Computed values

Si dangling bond (backed by two Si and one O) with added SH near the interface of La-doped HfO2/SiO2 on Si(001), depth 0.4 Å in the Si, lower (001) face against SiO$_{2}$, interface 4
functional: r2SCAN
remark: one site in one model; the site was built around H, so may be tight; a lower structure may be missing; its depth differs with its charge; not checked against measurements
passivation reaction energy (negative if exothermic) exchanging atoms with orthorhombic S8 and H2 molecules (Fermi level at mid-gap of Si): -2.12 eV
reaction energy for passivation by H$_{2}$S with release of 1/2 H$_{2}$ (E$_{F}$ at Si mid-gap, negative = exothermic): -1.84 eV